First-principles data

single In atom on unsupported pristine trigonal-prismatic (1H) monolayer MoS2 at 2% equibiaxial tensile strain, at its adsorption site; r2SCAN+rVV10 (remark: this method missed its lab check); atom–sheet distance, measured from the sheet's mid-plane 3.69 angstrom